Crystal; System; Theory; Surface energy γ [J/m²]
titanium nitride (TiN); (001) surface, 8.4 Å thick film; SevenNet-0 (machine-learned potential); 1.41